Computed values

| Crystal | Space group | Method | Remark | Alloy formation enthalpy from the Cmc21 parent compounds Bi$_{2}$GeO$_{5}$ and Sb$_{2}$GeO$_{5}$ [meV per atom] |
|---|---|---|---|---|
| BiSbGeO$_{5}$ | Cm | HSE06 | doubtful: it includes the strain energy of another functional's geometry | 3.864 |